{"formula": "Ca3Mg7Ag4", "sg": "C2/m", "xc": "r2SCAN", "net moment [μB per atom]": 0.0}